- amorphous SiO2 with 4.1 OH per nm², reaction [C4H9O3P]H* + HfCl4 → [C4H9O3P]HfCl3* + HCl at a full inhibitor layer of butylphosphonic acid (bound by BuPO3H2 + OH* → PC4H10O3* + H2O; 3.4 per nm²), less one molecule per cell,, 1.45 nm² cell: rev-vdW-DF2//r2SCAN+rVV10 (remark: not checked against measurements; one patch of a glass that a learned potential made; the separated products may be too high; the slab has a lower form) reaction energy (from the separated reactants to the separated products) -0.90 eV
- Si–H bond scission by HF(aq) in the SiH2(GeH3)–H cluster model of SiGe, 1 M etchant, 3 more waters treated explicitly, associative channel: PBE0-D3(BJ)/SMD//B3LYP-D4 (remark: this method missed its lab check; the change with temperature is unreliable) log10 of the Eyring rate per bond in s⁻¹ (80 °C, 1 mol/L of etchant) 0.3
- clean (0001) surface of ruthenium, tetrakis(dimethylamido)hafnium adsorbed on a full inhibitor layer of hexafluoroacetylacetone (enol) (bound by Hhfac → C5HO2F6* + ½ H2; 2.5 per nm²), surface cell area 1.57 nm²: r2SCAN+rVV10 shortest distance from the molecule's Hf to an inhibitor's F 3.36 Å, height of the precursor's Hf above the undisturbed layer's top heavy atom 1.9 Å, net Bader charge of the adsorbed molecule 0.35 e
- one He atom on free-standing monolayer 1H-WSe2 with two Se vacancies, one in each face and as close as they can be: rev-vdW-DF2 on r2SCAN+rVV10 geometries (remark: r2SCAN+rVV10 missed its lab check on the few such cases measured; bonds of the sheet break open; partly strain, at r2SCAN+rVV10's lattice constant) energy relative to the free gas (at the transition state for passing through) 4.11 eV, barrier to pass through the sheet from its physisorption well 4.14 eV